First-principles data

At the optB88-vdW//rev-vdW-DF2 level, the elementary step H2* → 2H* on Mo(110) with a H precoverage of 10.7 × 10¹⁴ atoms/cm² (in-plane cell area 1.12 nm²) (remark: the same calculation in rev-vdW-DF2 missed its lab check on clean surfaces' barriers) shows a reverse activation barrier from the separately adsorbed products of 1.09 eV, a transition-state energy relative to the gas-phase reactant of -0.10 eV and a transition-state energy relative to that on the clean surface, both referenced to the gas phase of 0.17 eV.